## Al5ZnO8 (space group F-43m)
DFT-PBEsol results
formation energy: -2.7 eV/atom